First-principles data

Task: estimate the rVV10 result for ZnSnS2 in P-6m2.
Answer: calculated energy band gap 0.4 eV

Task: estimate the DFT (r2SCAN) result for SrMnO3 in Pm-3m (on the lattice of SrVO3) (remark: doubtful).
Answer: density of states within about 0.2 eV of the Fermi energy 0.114 states/eV per atom and spin polarization around the Fermi energy -35.61 %